{"formula": "orthorhombic GeSe2S", "sg": "Pna2_1, No. 33", "xc": "hybrid DFT (HSE06)", "computed energy band gap [eV]": 2.52}
{"formula": "orthorhombic TcNi2B2", "sg": "Pmmm, No. 47", "xc": "DFT (r2SCAN)", "computed energy band gap [eV]": 0.00}
{"formula": "monoclinic MnGaAlTe3Se", "sg": "P2, No. 3", "xc": "hybrid DFT (HSE06)", "computed energy band gap [eV]": 2.12}
{"formula": "monoclinic Ca4SnO5", "sg": "P2/m, No. 10", "xc": "DFT (r2SCAN)", "computed energy band gap [eV]": 0.00}